Simulation summary

* Cu2In2STe3 (space group C2): AMSET without the carriers' screening of phonons (r2SCAN's bands fitted to HSE06's, with spin-orbit coupling) AMSET-predicted Seebeck coefficient α at 600 K for 10¹⁹ cm⁻³ electron doping -138 μV K⁻¹, electron POP scattering rate at 600 K (undoped crystal) 26.2 per ps, relative contribution of polar optical phonons to electron scattering in the pure crystal at 600 K 93 %, electrical conductivity σ calculated with AMSET for 10¹⁹ cm⁻³ electron doping at 600 K 438 S/cm
* PbSb2Te4 (space group R-3m): AMSET without the carriers' screening of phonons (r2SCAN's bands fitted to HSE06's, with spin-orbit coupling) AMSET-predicted Seebeck coefficient α at 600 K for 10¹⁹ cm⁻³ electron doping -220 μV K⁻¹, electron POP scattering rate at 600 K (undoped crystal) 47.9 per ps, relative contribution of polar optical phonons to electron scattering in the pure crystal at 600 K 91 %, electrical conductivity σ calculated with AMSET for 10¹⁹ cm⁻³ electron doping at 600 K 335 S/cm
* As4BeGe2Zn (space group I-4): AMSET without the carriers' screening of phonons (r2SCAN's bands fitted to HSE06's, with spin-orbit coupling) AMSET-predicted Seebeck coefficient α at 600 K for 10¹⁹ cm⁻³ electron doping -302 μV K⁻¹, electron POP scattering rate at 600 K (undoped crystal) 15.3 per ps, relative contribution of polar optical phonons to electron scattering in the pure crystal at 600 K 83 %, electrical conductivity σ calculated with AMSET for 10¹⁹ cm⁻³ electron doping at 600 K 291 S/cm
* AlSbTeZn (space group R3m): AMSET without the carriers' screening of phonons (r2SCAN's bands fitted to HSE06's, with spin-orbit coupling) AMSET-predicted Seebeck coefficient α at 600 K for 10¹⁹ cm⁻³ electron doping -261 μV K⁻¹, electron POP scattering rate at 600 K (undoped crystal) 32.6 per ps, relative contribution of polar optical phonons to electron scattering in the pure crystal at 600 K 89 %, electrical conductivity σ calculated with AMSET for 10¹⁹ cm⁻³ electron doping at 600 K 219 S/cm
* InAlSb2 (space group P-4m2): AMSET without the carriers' screening of phonons (r2SCAN's bands fitted to HSE06's, with spin-orbit coupling) AMSET-predicted Seebeck coefficient α at 600 K for 10¹⁹ cm⁻³ electron doping -251 μV K⁻¹, electron POP scattering rate at 600 K (undoped crystal) 16.9 per ps, relative contribution of polar optical phonons to electron scattering in the pure crystal at 600 K 77 %, electrical conductivity σ calculated with AMSET for 10¹⁹ cm⁻³ electron doping at 600 K 465 S/cm
* Ga4Sb2SeSn (space group I-42m), temperature: 600, carriers: electrons, doping: 19: AMSET, without screening, in r2SCAN with spin-orbit coupling AMSET-predicted Seebeck coefficient α at 600 K for 10¹⁹ cm⁻³ electron doping -186 μV K⁻¹
* AgInTe2 (space group I-42d): AMSET without the carriers' screening of phonons (r2SCAN's bands fitted to HSE06's, with spin-orbit coupling) AMSET-predicted Seebeck coefficient α at 600 K for 10¹⁹ cm⁻³ electron doping -116 μV K⁻¹, electron POP scattering rate at 600 K (undoped crystal) 30.7 per ps, relative contribution of polar optical phonons to electron scattering in the pure crystal at 600 K 93 %, electrical conductivity σ calculated with AMSET for 10¹⁹ cm⁻³ electron doping at 600 K 449 S/cm
* K2PtS2 (space group Immm), temperature: 600, bands: hse06, carriers: electrons, doping: 19: AMSET without the carriers' screening of phonons (r2SCAN's bands fitted to HSE06's, with spin-orbit coupling) AMSET-predicted Seebeck coefficient α at 600 K for 10¹⁹ cm⁻³ electron doping -504 μV K⁻¹, (S²σ)_max (n-type, T = 600 K, AMSET) 12.2 μW/(cm K²), maximum n-type power factor along the best axis at 600 K (AMSET) 25.1 μW/(cm K²), ratio of the maximum n-type power factor along the best axis to the worst-axis power factor at the same carrier concentration (AMSET, 600 K) 832.2, maximum n-type thermoelectric figure of merit at 600 K for an assumed κL 0.55
* AlGaSnTe (space group Cc): AMSET without the carriers' screening of phonons (r2SCAN's bands fitted to HSE06's, with spin-orbit coupling) AMSET-predicted Seebeck coefficient α at 600 K for 10¹⁹ cm⁻³ electron doping -294 μV K⁻¹, electron POP scattering rate at 600 K (undoped crystal) 18.8 per ps, relative contribution of polar optical phonons to electron scattering in the pure crystal at 600 K 76 %, electrical conductivity σ calculated with AMSET for 10¹⁹ cm⁻³ electron doping at 600 K 357 S/cm
* AgInTe4Zn2 (space group I-4), temperature: 600, bands: hse06, carriers: electrons, doping: 19: AMSET without the carriers' screening of phonons (r2SCAN's bands fitted to HSE06's, with spin-orbit coupling) AMSET-predicted Seebeck coefficient α at 600 K for 10¹⁹ cm⁻³ electron doping -148 μV K⁻¹, (S²σ)_max (n-type, T = 600 K, AMSET) 6.8 μW/(cm K²), maximum n-type power factor along the best axis at 600 K (AMSET) 7.8 μW/(cm K²), ratio of the maximum n-type power factor along the best axis to the worst-axis power factor at the same carrier concentration (AMSET, 600 K) 1.5, maximum n-type thermoelectric figure of merit at 600 K for an assumed κL 0.29
* Ag2CdGeTe4 (space group I-4): AMSET without the carriers' screening of phonons (r2SCAN's bands fitted to HSE06's, with spin-orbit coupling) AMSET-predicted Seebeck coefficient α at 600 K for 10¹⁹ cm⁻³ electron doping -187 μV K⁻¹, electron POP scattering rate at 600 K (undoped crystal) 26.1 per ps
* ordered Mg0.5Cd0.5Se (space group Pna21), temperature: 600, bands: hse06, carriers: electrons, doping: 19: AMSET without the carriers' screening of phonons (r2SCAN's bands fitted to HSE06's, with spin-orbit coupling) AMSET-predicted Seebeck coefficient α at 600 K for 10¹⁹ cm⁻³ electron doping -183 μV K⁻¹, (S²σ)_max (n-type, T = 600 K, AMSET) 3.2 μW/(cm K²), maximum n-type power factor along the best axis at 600 K (AMSET) 3.4 μW/(cm K²), ratio of the maximum n-type power factor along the best axis to the worst-axis power factor at the same carrier concentration (AMSET, 600 K) 1.1, maximum n-type thermoelectric figure of merit at 600 K for an assumed κL 0.16